First-principles data

Formula  Space group  Case  Method  Remark  Result
CdHgSSe(112̄0) surface  R3m, No. 160  slab thickness = 4.2 Å  GGA-PBEsol  -  surface energy 0.23 J/m²
Co4Pt3Pd  Cmmm  -  LDA  -  density of states within about 0.4 eV of the Fermi level 1.280 states/eV per atom; spin polarisation near the Fermi level -53.93 %; largest spin moment on one atom 1.748 μB
Ru (ruthenium metal)  -  film, in (101̄0) orientation,, with a thickness of about 12 Å  LDA  -  work function 5.17 eV
β-TaNO  P2₁/c, No. 14  selenium incorporated on the nitrogen sublattice (Se_N), 1/8 substitution  GGA-PBEsol  -  lattice constant a 5.072 Å; lattice constant b 5.124 Å; lattice constant c 5.338 Å; mean distance from the doped site to its 4 nearest neighbours 2.424 Å; change in volume per atom 6.616 %
PtNiGeSi(010) surface  Pmn2₁, No. 31  slab thickness = 10.8 Å  GGA-PBEsol  -  work function 4.77 eV
Y₃Pt₄  R3̄, No. 148  silver incorporated on the platinum sublattice (Ag_Pt) (site 1 of 3), 1/16 substitution  GGA-PBEsol  -  substitution energy 1.59 eV
ScAu2  I4/mmm  (100) surface, 5.3 Å film  r²SCAN  -  work function 3.95 eV
AlPO₄ (aluminum orthophosphate)  P2₁, No. 4  (001) surface plane, slab thickness = 13.4 Å  MACE-MPA-0 (machine-learned potential)  -  surface energy 0.98 J/m²
NaLiNb₂O₆  R3, No. 146  tantalum incorporated on the niobium sublattice (Ta_Nb) (site 2 of 2), 1/8 substitution  r²SCAN  doubtful: it includes the strain energy of another functional's geometry  substitution energy -1.24 eV
β-silver(I) telluride  P2₁/c, No. 14  selenium incorporated on the tellurium sublattice (Se_Te), 1/8 substitution  GGA-PBEsol  -  lattice constant a 7.803 Å; lattice constant b 4.380 Å; lattice constant c 8.918 Å; mean distance from the doped site to its 8 nearest neighbours 2.842 Å; change in volume per atom -1.405 %
TaVO5  Pmn21  (100) surface, 7.5 Å film  GGA-PBE  -  calculated smallest direct gap 2.037 eV
CaSnO3  Pnma  (001) surface, 5.6 Å film  GGA-PBE  -  mean distance to the nearest neighbour 2.079 Å; distance between the film's outermost nuclei 4.615 Å; shortest distance between two atoms 1.974 Å
Mg₂AsI(112̄0) surface  P3m1, No. 156  slab thickness = 4.1 Å  SCAN  -  ionization potential 5.23 eV
BaZrO₃ (BZO)  I4/mcm, No. 140  neutral barium vacancy (V_Ba), 30 atoms per supercell, pure elements as reference  GGA-PBE  -  defect formation energy 8.34 eV
SnSi₅Ge₆  P3m1, No. 156  neutral germanium vacancy (V_Ge) (site 1 of 6), supercell of 36 atoms  GGA-PBEsol  -  mean outward shift of the defect site's first shell of neighbours -0.618 Å; largest shift of a host atom 2.088 Å
MnBi (manganese bismuth)  P6₃/mmc, No. 194  (101̄0) surface plane, slab thickness = 3.7 Å  r²SCAN  doubtful: it includes the strain energy of another functional's geometry  surface energy 0.60 J/m²